Computed values

We ran B3LYP on EuF3 in Pnma and found that its net magnetization is 1.50 μB per atom.

We ran r2SCAN0 on fcc Ni (remark: in its own antiferromagnetic order) and found that its net magnetization is 0.00 μB per atom. Measurements on Ni (Fm-3m) find a saturation moment per atom of 0.61 μB (fcc, 0 K).